crystal & space group & system & functional & remark & result \\
\hline
corundum (aluminum oxide) & - & silicon-on-aluminum substitution paired with a calcium-on-aluminum substitution, charge -1, spin 1/2, about C1 symmetry, nucleus: O with 3 Al at 1.79 to 1.91 Å, 2.3 Å from the atom with the most spin & DFT-HSE06 & this charge is never the stable one & ¹⁷O isotropic hyperfine coupling constant -86.8 MHz; anisotropic ¹⁷O hyperfine coupling constant b (A∥ = a + 2b) -10.7 MHz; nuclear quadrupole coupling constant of ¹⁷O 2.29 MHz; η$_{EFG}$ 0.54; spin density integrated over the atom's Voronoi cell 0.078 electrons; s-orbital spin population in the atom's PAW sphere 0.009 electrons \\
baddeleyite-type hafnia & - & hafnium-site vacancy paired with a tungsten-on-hafnium substitution, charge -3, spin 1/2, about C1 symmetry, nucleus: O with 1 W at 1.96 Å and 2 Hf at 2.09 to 2.15 Å, 1.96 Å from the atom with the most spin & PBEsol on HSE06 geometries & - & ¹⁷O isotropic hyperfine coupling constant 0.31 MHz; anisotropic ¹⁷O hyperfine coupling constant b (A∥ = a + 2b) -5.41 MHz; nuclear quadrupole coupling constant of ¹⁷O -2.62 MHz; spin density integrated over the atom's Voronoi cell 0.049 electrons \\
beta-gallium(III) oxide & C2/m, #12 & tin-on-gallium substitution paired with a magnesium-on-gallium substitution, charge +1, spin 1/2, on the Ga site with 6 O at a mean 2.00 Å and the Ga site with 6 O at a mean 2.00 Å, about C1 symmetry, nucleus: O with 2 Ga at 1.81 to 1.82 Å and 1 Mg at 1.98 Å, 2.89 Å from the atom with the most spin & DD-PBE0 on HSE06 geometries & - & ¹⁷O isotropic hyperfine coupling constant -5.03 MHz; anisotropic ¹⁷O hyperfine coupling constant b (A∥ = a + 2b) -4.70 MHz; nuclear quadrupole coupling constant of ¹⁷O 5.64 MHz; spin density integrated over the atom's Voronoi cell 0.025 electrons \\
ordered Hf$_{0.5}$Zr$_{0.5}$O$_{2}$ & Pc, #7 & tungsten-on-hafnium substitution paired with a lanthanum-on-zirconium substitution, polar orthorhombic phase, Hf and Zr in alternate (001) planes, charge -3, spin 1, about C1 symmetry, nucleus: O with 2 Zr at 2.14 to 2.22 Å, 1 W at 2.21 Å and 1 Hf at 2.24 Å, 2.21 Å from the atom with the most spin & r2SCAN on HSE06 geometries & in a test radical the isotropic part was over 25% off the all-electron value & ¹⁷O isotropic hyperfine coupling constant -7.25 MHz; anisotropic ¹⁷O hyperfine coupling constant b (A∥ = a + 2b) 1.90 MHz \\
monoclinic zirconium dioxide & - & indium-on-zirconium substitution, charge 0, spin 1/2, about C1 symmetry, nucleus: O with 3 Zr at 2.18 to 2.30 Å and 1 In at 2.20 Å, 2.63 Å from the atom with the most spin & DFT-HSE06 & a lower, rearranged state exists & ¹⁷O isotropic hyperfine coupling constant -1.46 MHz; anisotropic ¹⁷O hyperfine coupling constant b (A∥ = a + 2b) -4.05 MHz; nuclear quadrupole coupling constant of ¹⁷O -1.39 MHz; η$_{EFG}$ 0.12; spin density integrated over the atom's Voronoi cell 0.021 electrons; PAW-sphere p spin population of the atom 0.020 electrons \\
alpha-quartz silica & P3$_{2}$21, #154 & zirconium-on-silicon substitution paired with a hafnium-on-silicon substitution, charge +1, spin 1/2, about C1 symmetry, nucleus: O with 1 Hf at 2.08 Å and 1 Zr at 2.19 Å, with the most spin & DD-PBE0 on HSE06 geometries & - & ¹⁷O isotropic hyperfine coupling constant -51.9 MHz; anisotropic ¹⁷O hyperfine coupling constant b (A∥ = a + 2b) -133 MHz; nuclear quadrupole coupling constant of ¹⁷O -15.9 MHz; spin density integrated over the atom's Voronoi cell 0.933 electrons \\
rutile GeO2 & P42/mnm & Ru on Ge's site, charge 0, spin 1, about D2h symmetry, nucleus: O with 3 Ge at 1.88 to 1.91 Å, 3.93 Å from the atom with the most spin, mean of 8 alike & r2SCAN on HSE06 geometries & in a test radical the isotropic part was over 25% off the all-electron value & ¹⁷O isotropic hyperfine coupling constant -1.11 MHz; anisotropic ¹⁷O hyperfine coupling constant b (A∥ = a + 2b) -0.44 MHz \\
bixbyite indium(III) oxide & - & magnesium-on-indium substitution paired with a hafnium-on-indium substitution, charge +1, spin 1/2, on the In site with 6 O at a mean 2.18 Å and the In site with 6 O at a mean 2.19 Å, about C1 symmetry, nucleus: O with 4 In at 2.13 to 2.32 Å, 2.66 Å from the atom with the most spin & PBEsol on HSE06 geometries & - & ¹⁷O isotropic hyperfine coupling constant -10.0 MHz; anisotropic ¹⁷O hyperfine coupling constant b (A∥ = a + 2b) -27.2 MHz; nuclear quadrupole coupling constant of ¹⁷O -2.14 MHz; spin density integrated over the atom's Voronoi cell 0.172 electrons \\
hafnium silicate & I4$_{1}$/amd, #141 & boron-on-silicon substitution paired with a boron-on-silicon substitution, charge -1, spin 1/2, about C1 symmetry, nucleus: O with 1 B at 1.44 Å and 2 Hf at 2.13 to 2.21 Å, 2.48 Å from the atom with the most spin & PBEsol on HSE06 geometries & this charge is never the stable one & ¹⁷O isotropic hyperfine coupling constant -3.74 MHz; anisotropic ¹⁷O hyperfine coupling constant b (A∥ = a + 2b) -16.4 MHz; nuclear quadrupole coupling constant of ¹⁷O -2.65 MHz; spin density integrated over the atom's Voronoi cell 0.105 electrons \\
cubic yttria & - & fluorine-on-oxygen substitution paired with a fluorine-on-oxygen substitution, charge +1, spin 1/2, about C1 symmetry, nucleus: O with 4 Y at 2.19 to 2.33 Å, 2.19 Å from the atom with the most spin & DFT-HSE06 & this charge is never the stable one & ¹⁷O isotropic hyperfine coupling constant -14.0 MHz; anisotropic ¹⁷O hyperfine coupling constant b (A∥ = a + 2b) -2.22 MHz; nuclear quadrupole coupling constant of ¹⁷O -0.84 MHz; η$_{EFG}$ 0.51; spin density integrated over the atom's Voronoi cell 0.048 electrons; s-orbital spin population in the atom's PAW sphere 0.002 electrons \\